First-principles data

* surface step CH2CHC(O)CHCHC* + O* → CH2CHC(O)CHCC* + OH* on the (211) face of rhodium: r2SCAN+rVV10//rev-vdW-DF2 (remark: not checked against measurements; the slab's lower magnetic state isn't used) reaction energy with each species adsorbed separately -0.17 eV
* reaction Ti(CH3CH(CH3)O)* → Ti* + CH3CH(CH3)O* on Si-terminated C49-TiSi2(021) (axes a < c < b): r2SCAN+rVV10//rev-vdW-DF2 (remark: this method puts whole depositions too far uphill) reaction energy with each species adsorbed separately 0.39 eV
* surface reaction CHCCHCHCHO_ads → CHCCHCHCO_ads + H_ads on single-crystal Mo(110): optB88-vdW//rev-vdW-DF2 (remark: not checked against measurements) reaction energy with each species adsorbed separately -0.62 eV
* reaction Al(N(CH3)2)I2* → Al(N(CH3)2)I* + I* on Al-terminated θ-CuAl2(001): RPBE//rev-vdW-DF2 (remark: this method puts whole depositions too far uphill) reaction energy with each species adsorbed separately -0.27 eV
* the reaction cyclo[C(C)CCC(C)CHCH]* → CCCHCHC(C)CC* on Ru(10-15): r2SCAN+rVV10//rev-vdW-DF2 (remark: not checked against measurements) reaction energy with each species adsorbed separately -0.59 eV
* SiBCN glass (H atomic fraction 8%, model stoichiometry Si28B24N54C8H10), reaction Si-C + H2 → Si-H + H-C of one molecule with one Si-C bond, scission of a representative 1.9 Å bond, with 2 N and 2 C around the attacked silicon and 2 B and 2 Si around the leaving carbon, whose other bonds lie 95°, 115° and 130° from it: r2SCAN on r2SCAN+rVV10 geometries (remark: the same calculation in r2SCAN+rVV10 missed its lab check on reaction energies; the glass is a bond-switching model; this glass's gap and easiest reactions may be those of defects) reaction energy ΔE referenced to the isolated molecule and the bare glass, negative if favorable 1.51 eV
* AlN(0001), with NH2 on three in four of the top Al atoms and NH3 on the rest, reaction N-H* + SiMe2(NMe2)2 → N-SiMe2(NMe2)* + HNMe2 (SiMe2(NMe2)2 = bis(dimethylamino)dimethylsilane), 1.00 nm² cell: r2SCAN+rVV10 (remark: not checked against measurements; includes a surface proton's move; the polar slab has an unscreened field) energy change of reaction from isolated reactants to adsorbed products 0.35 eV, reaction energy from the separated reactants to the separated products 0.86 eV, product desorption energy 0.51 eV
* amorphous SiO2 with 4.1 OH per nm², reaction O-H* + Ru(dmpd)2 → O-Ru(dmpd)* + Hdmpd (Ru(dmpd)2 = bis(2,4-dimethylpentadienyl)ruthenium), 1.45 nm² cell: ωB97M-V//r2SCAN+rVV10 (remark: not checked against measurements; one patch of a glass that a learned potential made; the slab has a lower form) energy change of reaction from isolated reactants to adsorbed products -0.67 eV, reaction energy from the separated reactants to the separated products 0.88 eV, overall reaction energy, separated reactants to separated products (annealed surface) 0.83 eV, product desorption energy 1.55 eV